{"compound": "α-quartz SiO2", "space_group": "P3221", "system": "C on Si's site, charge -1, spin 1/2, about C1 symmetry, nucleus: O with 1 C at 1.33 Å and 1 Si at 1.60 Å, 1.33 Å from the atom with the most spin", "method": "hybrid DFT (HSE06)", "remark": "this charge is never the stable one", "isotropic ¹⁷O hyperfine coupling a [MHz]": -86.7, "axial ¹⁷O hyperfine coupling b (A∥ = a + 2b) [MHz]": -12.6, "quadrupole coupling eQVzz/h of ¹⁷O [MHz]": -10.2, "field-gradient asymmetry η": 0.16, "net spin on the atom (in its Voronoi cell) [electrons]": 0.080, "net s spin on the atom (in its PAW sphere) [electrons]": 0.009}
{"compound": "monoclinic HfO2", "space_group": "P21/c, monoclinic", "system": "pair made of a substitutional nitrogen impurity at the oxygen site and a substitutional nitrogen impurity at the oxygen site, charge +3, spin 1/2, on the O site with 3 Hf at a mean 2.08 Å and the O site with 3 Hf at a mean 2.08 Å, about C1 symmetry, nucleus: O with 4 Hf at 2.03 to 2.32 Å, 3.59 Å from the atom with the most spin", "method": "DD-PBE0 on HSE06 geometries", "isotropic ¹⁷O hyperfine coupling a [MHz]": -3.20, "axial ¹⁷O hyperfine coupling b (A∥ = a + 2b) [MHz]": -1.65, "quadrupole coupling eQVzz/h of ¹⁷O [MHz]": 0.93, "net spin on the atom (in its Voronoi cell) [electrons]": 0.011}